Computed values

## 5-atom Cu nanocluster on the (101) face of α-cristobalite SiO₂ carrying 2.4 Me3SiO groups/nm² and 2.4 OH groups/nm², lowest heaped or upright form
r²SCAN+rVV10 results
remark: may include a change of the surface itself; an atom lies within the surface
shortest Cu-Cu distance within the cluster: 2.27 Å
shortest distance to a surface H atom: 1.87 Å
net Bader charge on the cluster: 0.08 e
net Hirshfeld spin moment on the cluster: 0.8 μB
adhesion energy against the free cluster frozen in this shape (positive if bound): 2.09 eV

## 3-atom Cu nanocluster on OH- and H-functionalized Si(100)-(2×1) (one of each per dimer, all OH along one edge of the row), lowest flat-lying form
r²SCAN+rVV10 results
remark: an atom lies within the surface; the flat form isn't level
shortest Cu-Cu distance within the cluster: 2.34 Å
shortest distance to a surface H atom: 1.75 Å
net Hirshfeld spin moment on the cluster: 0.0 μB
adhesion energy against the free cluster frozen in this shape (positive if bound): 4.17 eV